{"formula": "Sr8Cu3In4N5 (strontium copper indium nitride)", "sg": "Immm", "xc": "r2SCAN", "incompressibility [GPa]": 53}
{"formula": "NdFeSi3 (neodymium iron silicide)", "sg": "I4mm", "xc": "r2SCAN", "incompressibility [GPa]": 123}
{"formula": "Ba3Ga4", "sg": "Immm", "xc": "r2SCAN", "incompressibility [GPa]": 28}
{"formula": "LiFe4Ni15 intermetallic", "sg": "P4/mmm", "xc": "r2SCAN", "incompressibility [GPa]": 194}